{"compound": "LaZn3Ge", "space_group": "Fmm2", "method": "MACE-MPA-0 (machine-learned potential)", "volume [Å³ per atom]": 19.9}
{"compound": "TiCoGe (100) surface", "space_group": "Pnma", "system": "film 12.3 angstroms in thickness", "method": "r2SCAN+rVV10", "work function [eV]": 2.92}
{"compound": "Pt2SnSb3", "space_group": "Pm", "method": "DFT (r2SCAN)", "density of states within about 0.4 eV of the Fermi level [states/eV per atom]": 0.250}
{"compound": "NiCuAl (001) surface", "space_group": "Cmcm", "system": "film 5.7 angstroms in thickness", "method": "HSE12s", "remark": "doubtful: it includes the strain energy of another functional's geometry", "surface energy [J/m²]": 1.87}
{"compound": "HgBi2 (10-10) surface", "space_group": "P-3m1", "system": "film 7.8 angstroms in thickness", "method": "r2SCAN+D4", "remark": "doubtful", "density of states within about 0.2 eV of the Fermi level [states/eV per atom]": 0.435}
{"compound": "Pb3SnS4", "space_group": "Amm2", "method": "hybrid DFT (HSE06)", "theoretical widest gap near the Fermi level [eV]": 1.316, "theoretical gap between filled and empty levels [eV]": 1.316}
{"compound": "TiS", "space_group": "P63/mmc", "system": "Bi substituting for Ti, 1 in 18", "method": "DFT (PBEsol)", "substitution energy [eV]": 5.88}
{"compound": "Sr2PdNi3As4", "space_group": "P-4m2", "system": "neutral Vac(Ni) (4-fold site), 30-atom simulation cell, with respect to the elemental phases", "method": "hybrid DFT (HSE06)", "remark": "doubtful: it includes the strain energy of another functional's geometry", "defect formation energy [eV]": 0.45}
{"compound": "Zr6MnIn2", "space_group": "P-62m", "method": "vdW-DF-cx", "remark": "doubtful: it includes the strain energy of another functional's geometry", "energy of formation [eV per atom]": -0.23}
{"compound": "CdSe (001) surface", "space_group": "P4_2/mnm", "system": "film 10.8 angstroms in thickness", "method": "HSEsol", "ionization potential [eV]": 6.19, "measured": "CdSe (P63mc): ionisation energy = 6.65 eV"}
{"compound": "Li4IrO5 (110) surface", "space_group": "I4/m", "system": "film 9.4 angstroms in thickness", "method": "hybrid DFT (HSE06)", "theoretical band gap [eV]": 0.00}
{"compound": "PuNTe", "space_group": "P4/nmm", "method": "rMS-RPBEl", "density of states within about 0.4 eV of the Fermi level [states/eV per atom]": 1.685, "spin polarisation near the Fermi level [%]": 71.97, "largest spin moment on one atom [μB]": 4.150}